## ZrTi5Te2 (P-4m2, no. 115)
DFT (PBE) results
crystal density: 6.62 g cm⁻³
decomposition energy (negative if stable): 112 meV per atom
E_coh per atom: 4.99 eV/atom
total density of states (TDOS) at EF: 1.50 per eV per atom

## MgFeGa2 (Pnma)
r2SCAN meta-GGA results
crystal density: 5.77 g cm⁻³
decomposition energy (negative if stable): 91 meV per atom
E_coh per atom: 3.07 eV/atom
total density of states (TDOS) at EF: 0.19 per eV per atom

## Sr2GaMoO6 (R-3, no. 148)
r2SCAN meta-GGA results
crystal density: 6.02 g cm⁻³
decomposition energy (negative if stable): 25 meV per atom
E_coh per atom: 5.55 eV/atom
total density of states (TDOS) at EF: 0.12 per eV per atom

## Cr2NbWO8 (C2)
r2SCAN meta-GGA results
crystal density: 6.58 g cm⁻³
E_coh per atom: 6.17 eV/atom

## Hf3Ru2Ge3 (Cmcm, no. 63)
DFT (PBE) results
crystal density: 11.38 g cm⁻³
E_coh per atom: 6.11 eV/atom
total density of states (TDOS) at EF: 0.56 per eV per atom

## CeSnCl6 (P-31c)
r2SCAN+rVV10 results
crystal density: 3.37 g cm⁻³
decomposition energy (negative if stable): 115 meV per atom
E_coh per atom: 3.82 eV/atom

## Th3Fe4Si4 (I4/mmm)
r2SCAN meta-GGA results
crystal density: 8.81 g cm⁻³
decomposition energy (negative if stable): 16 meV per atom
E_coh per atom: 5.52 eV/atom
total density of states (TDOS) at EF: 0.47 per eV per atom

## MnTiO4 (I41/a)
r2SCAN+U results
crystal density: 4.68 g cm⁻³
decomposition energy (negative if stable): 19 meV per atom

## SrMnCuGe2 (P4_2/mmc, no. 131)
r2SCAN meta-GGA results
crystal density: 6.01 g cm⁻³
E_coh per atom: 3.79 eV/atom
total density of states (TDOS) at EF: 0.208 per eV per atom

## Pb2HfMoO6 (P-1, no. 2)
r2SCAN+U results
crystal density: 9.63 g cm⁻³
decomposition energy (negative if stable): 31 meV per atom

## AgVF6 (R-3)
r2SCAN meta-GGA results
crystal density: 4.07 g cm⁻³
decomposition energy (negative if stable): -62 meV per atom
E_coh per atom: 4.16 eV/atom

## Cs2KLuCl6 (Fm-3m, no. 225)
DFT (PBE) results
crystal density: 3.23 g cm⁻³
decomposition energy (negative if stable): -3 meV per atom
E_coh per atom: 3.69 eV/atom

## TlAg3Te2 (Ama2, no. 40)
DFT (PBE) results
crystal density: 7.78 g cm⁻³
E_coh per atom: 2.51 eV/atom
total density of states (TDOS) at EF: 0.01 per eV per atom

## BaMg15Se16 (I-43m, no. 217)
r2SCAN meta-GGA results
crystal density: 3.35 g cm⁻³
decomposition energy (negative if stable): 47 meV per atom
E_coh per atom: 3.61 eV/atom

## RaBa2Sb2 (P-3m1, no. 164)
r2SCAN+rVV10 results
crystal density: 5.49 g cm⁻³
decomposition energy (negative if stable): 11 meV per atom
E_coh per atom: 3.58 eV/atom

## Sr2Sb2O2S3 (P-1, no. 2)
r2SCAN meta-GGA results
crystal density: 4.47 g cm⁻³
decomposition energy (negative if stable): 8 meV per atom
E_coh per atom: 4.29 eV/atom